Simulation summary

When Ba2Ir3 (Cmce) is calculated with DFT (r2SCAN), the ε2^inter(3 eV) is 13 and the ε2^inter(5 eV) is 7.0.
When Sr2Pt4CuP3 (P-4m2) is calculated with DFT (r2SCAN), the ε2^inter(0.5 eV) is 34, the ε2^inter(0.75 eV) is 19, the ε2^inter(1 eV) is 17, the ε2^inter(1.25 eV) is 16, the ε2^inter(1.5 eV) is 16 and the ε2^inter(2 eV) is 16.
When Fe4Rh2GaSi (P-4m2) is calculated with DFT (r2SCAN), the ε2^inter(0.5 eV) is 38, the ε2^inter(0.75 eV) is 19, the ε2^inter(1 eV) is 18, the ε2^inter(1.25 eV) is 17, the ε2^inter(1.5 eV) is 29 and the ε2^inter(2 eV) is 24.
When Li2RhGa (F-43m) is calculated with DFT (r2SCAN), the ε2^inter(0.5 eV) is 37, the ε2^inter(0.75 eV) is 44, the ε2^inter(1 eV) is 20, the ε2^inter(1.25 eV) is 17, the ε2^inter(1.5 eV) is 13 and the ε2^inter(2 eV) is 13.